CH3CH2OH adsorbed on Pt(111) / rev-vdW-DF2 / closest O(ads)–Pt(surf) contact: 2.32 angstrom / r_max(C–H), adsorbate-internal bonds: 1.11 angstrom / C–C bond distance in the adsorbate: 1.51 angstrom / intra-adsorbate C–O bond length: 1.46 angstrom / intra-adsorbate O–H bond length: 0.98 angstrom